Calculated properties

r2SCAN run on ZnNi6Cr in P4/mmm finished: maximum on-site magnetic moment = 2.33 μ_B, saturation magnetisation μ_0M_s = 0.08 T, abs((N_↑ − N_↓)/(N_↑ + N_↓)) at EF = 87 %, FM stabilisation energy against the most favourable competing order = 12 meV per magnetic atom
r2SCAN run on CaRh3 in C2/m, (11-1) surface finished: workfunction = 4.01 eV